First-principles data

Compound  Space group  System  Functional  Remark  CBM effective mass [m_e]
Sn3SiO8  P2/m  -  rVV10  -  0.20
ZrGeO4  #65  -  DFT (r2SCAN)  -  0.41
Al3Ga2InP3As3  #8  -  PBEsol+D3(BJ)  -  0.11
NaLi3Ta4O12  R32  -  DFT (PBEsol)  doubtful  0.60
Al3YP2N2  #8  -  SCAN  -  0.37
InGaAl2P4  Pm  -  DFT (r2SCAN)  -  0.28
ScAl2N3  Cc  -  vdW-DF-cx  -  0.86
Al6AsP5  #8  -  DFT (PBEsol)  doubtful  0.31
TiZrPbSnO6  #25  -  DFT (PBE)  doubtful  0.54
ordered HfSe1.5S0.5  #8  -  DFT (PBEsol)  doubtful: the gap is so narrow that the bands may be inverted  0.40
HgPdCs2I3Cl3  #42  -  DFT (PBE)  -  1.13
GeBiSbSe4  #160  -  rev-vdW-DF2  doubtful  0.17
ordered Mg0.375Zn0.625Te  #8  -  DFT (PBE)  -  0.12
Ga6TeSe5  #8  -  r2SCAN+D3(BJ)  doubtful  0.14
Cd3Br4Cl2  #2  -  LDA (VWN)  -  0.27
Y4NiPt3Sb4  P-43m  -  DFT (PBE)  doubtful: the gap is so narrow that the bands may be inverted  0.80
Ga3AlCd2S8  #5  -  WC  -  0.22
BiSbSTe2  -  sheet  DFT (r2SCAN)  -  0.12
KTlTiF6  P3m1  -  DFT (PBE)  doubtful  8.31
AlGaLa2O6  #148  -  DFT-LDA  -  1.23
ZnSn3O4  #25  -  DFT-LDA  -  0.49
ordered W0.5Mo0.5Te2  #59  -  DFT (r2SCAN)  doubtful  0.48
ordered Hg0.5Mg0.5Se  #156  -  DFT (PBEsol)  doubtful: the gap is so narrow that the bands may be inverted  0.04
Sn3S5Se  Cm  sheet, 1 layer  PBEsol+D3(BJ)  doubtful  0.36